First-principles data

| formula | symmetry | system | functional | workfunction [eV] |
|---|---|---|---|---|
| Sr3Zn3Al | C2/m | (0 0 1) surface, SrZn termination above SrZn, SrZn and SrZn | r2SCAN meta-GGA | 2.71 |
| Ho2CdGe2 | P4/mbm | (0 0 1) surface, CdGe2 termination above 2 Ho | r2SCAN meta-GGA | 4.68 |
| Mg4Pt3Au | P4/mmm | (0 0 1) surface, Au termination above Mg | r2SCAN meta-GGA | 4.67 |
| YPt5Al2 | I4/mmm | (1 0 3) surface, half a layer of Y termination above Pt | r2SCAN meta-GGA | 3.70 |
| Nb2RhAl3 | P63/mmc | (10-11) surface, Rh termination above 2 Al | r2SCAN meta-GGA | 4.32 |
| Co8Ge | I4/mmm | (1 1 0) surface, 3 Co termination above 3 Co | r2SCAN meta-GGA | 4.31 |
| Ca3Ag2Al7 | R-3m | (0001) surface, Al termination above Ca | r2SCAN meta-GGA | 3.78 |
| La5NiPb3 | P63/mcm | (0001) surface, ending in La2Ni over La3Pb3 | r2SCAN meta-GGA | 2.51 |